DFT results

| Formula | Space group | Case | Method | Remark | Result |
|---|---|---|---|---|---|
| TlHClBr | Cm | - | optB88-vdW | doubtful | hole effective mass mh* harmonically averaged over directions 2.850 m_0 |
| Tl₂Na₃Br₅ | C2/m | - | r²SCAN+SOC | - | hole effective mass mh* harmonically averaged over directions 1.045 m_0 |
| LaSc3O6 | R3 | - | r2SCAN | doubtful | hole effective mass mh* harmonically averaged over directions 2.221 m_0 |
| AgBiBaSSe₂ | Cmcm | - | r2SCAN | - | hole effective mass mh* harmonically averaged over directions 0.409 m_0 |
| SnMgAt₄ | C2/m | - | LDA | - | hole effective mass mh* harmonically averaged over directions 0.449 m_0 |
| Pb₂HgBeS₄ | P4̄2m | - | r2SCAN | - | hole effective mass mh* harmonically averaged over directions 0.540 m_0; median energy of optical transitions 4.315 eV |
| Ga₃AlCa₄As₄O₄ | Cm | - | r2SCAN | - | hole effective mass mh* harmonically averaged over directions 0.250 m_0; mixing energy relative to CaAlAsO and CaGaAsO in the P63mc structure 0.859 meV/atom |
| Bi₂CuK₃Cs₂ | R3m | - | PBEsol | - | hole effective mass mh* harmonically averaged over directions 0.758 m_0; G_VRH 6.26 GPa; aggregate Young's modulus Y (VRH) 16.40 GPa; highest Γ-point phonon frequency of the simulation cell 212.3 1/cm; mixing energy relative to Cs₅CuBi₂ and K₅CuBi₂ in the R3̄m structure -11.07 meV/atom; Poisson's ratio (Voigt–Reuss–Hill average) 0.310 |
| MgBiO3 | R-3 | - | PBEsol | - | hole effective mass mh* harmonically averaged over directions 1.663 m_0; G_VRH 66.12 GPa; aggregate Young's modulus Y (VRH) 168.5 GPa; elastic stiffness coefficient c11 223.1 GPa; elastic stiffness coefficient c12 85.71 GPa |
| Sr₆AsP₂At₃ | C2/m | - | PBEsol | - | hole effective mass mh* harmonically averaged over directions 0.519 m_0; G_VRH 18.21 GPa; aggregate Young's modulus Y (VRH) 45.48 GPa; highest Γ-point phonon frequency of the simulation cell 236.8 1/cm; mixing energy relative to Sr₂PAt and Sr₂AsAt in the R3̄m structure 0.449 meV/atom; Poisson's ratio (Voigt–Reuss–Hill average) 0.249 |
| Cu₃La₃Mg₃As₂P₄ | Cm | - | PBEsol | - | hole effective mass mh* harmonically averaged over directions 0.354 m_0; mixing energy relative to MgLaCuP₂ and MgLaCuAs₂ in the P3m1 structure 1.787 meV/atom |
| SrBaSbCl | R3m | - | rMS-RPBEl | - | hole effective mass mh* harmonically averaged over directions 0.669 m_0 |
| Pt₂SnSe₆ | P3̄1m | 2D sheet, number of layers: 2 | HSEsol | doubtful | hole effective mass mh* harmonically averaged over directions 0.997 m_0 |
| Mg3SSe2 | Cc | - | r2SCAN | doubtful | hole effective mass mh* harmonically averaged over directions 0.651 m_0 |
| Zn₅MgSe₄Te₂ | P31m | - | GLLB-SC | - | hole effective mass mh* harmonically averaged over directions 0.319 m_0 |
| CdMg₂CaTeSe₃ | Immm | - | r2SCAN | - | hole effective mass mh* harmonically averaged over directions 0.508 m_0 |
| AlGaMgSeS₂Te | P1 | - | PBEsol | doubtful | hole effective mass mh* harmonically averaged over directions 0.957 m_0 |
| TiPbO₃ | P2₁/m | - | rVV10 | - | hole effective mass mh* harmonically averaged over directions 1.001 m_0 |
| Bi₂BaF₁₂ | P1̄ | - | HSE06+D3(BJ) | doubtful | hole effective mass mh* harmonically averaged over directions 5.801 m_0 |
| Al₄In₄PNAs₆ | I4̄2m | - | PBEsol | doubtful: the gap is so narrow that the bands may be inverted | hole effective mass mh* harmonically averaged over directions 0.097 m_0 |
| SnSi₆Ge₅ | P1 | - | r2SCAN | - | hole effective mass mh* harmonically averaged over directions 0.363 m_0 |
| HgCd₄S₄Se | Cm | - | r²SCAN+rVV10 | - | hole effective mass mh* harmonically averaged over directions 0.280 m_0 |
| SnWMoS6 | Cm | - | LDA | doubtful | hole effective mass mh* harmonically averaged over directions 1.087 m_0 |
| PbCd3Se2TeS | Fmm2 | - | r2SCAN | - | hole effective mass mh* harmonically averaged over directions 1.811 m_0 |